{"formula": "Cu3 In1", "sg": "P-6m2, no. 187", "xc": "mBEEF", "E_form [eV atom⁻¹]": 0.21}
{"formula": "As1 Br1 Mg1 Sr1", "sg": "P4/nmm, no. 129", "xc": "DFT-r2SCAN", "hole conductivity effective mass (directional harmonic mean) [m_e]": 1.059}
{"formula": "As1 Au1 Sr2", "sg": "Fm-3m, no. 225", "xc": "PET-OMat-S (machine-learned potential)", "E_form [eV atom⁻¹]": -0.97}
{"formula": "Ag1 Au2 In2 Pd1", "sg": "P-4m2, no. 115", "xc": "DFT-r2SCAN", "volume [Å³ per atom]": 21.3}
{"formula": "Ti2TaMo3", "sg": "Cmmm", "case": "+2% uniaxial strain along [100], other dimensions held", "xc": "DFT-r2SCAN", "lowest zone-centre optic mode frequency (negative when imaginary) [cm⁻¹]": 117.0}
{"formula": "Ge2 Mo5 V1", "sg": "P-4m2, no. 115", "xc": "DFT-PBEsol", "lowest zone-centre optic mode frequency (negative when imaginary) [cm⁻¹]": 146.1, "300 K lattice-scattering resistivity in the basal plane [μΩ-cm]": 20.05, "phonon-limited resistivity along the c axis at 300 K [μΩ-cm]": 21.26, "λ_ep": 0.470, "300 K electron mean free path [nm]": 5.392}
{"formula": "Ba2 Cd3 Ge1", "sg": "R-3m, no. 166", "xc": "PET-MAD-S 1.6 (machine-learned potential)", "lowest zone-centre optic mode frequency (negative when imaginary) [cm⁻¹]": 28.10}
{"formula": "CaCrMnP2", "sg": "I-4m2", "case": "+3% biaxial strain in the (100) plane", "xc": "PET-OMat-S (machine-learned potential)", "lowest zone-centre optic mode frequency (negative when imaginary) [cm⁻¹]": 144.8}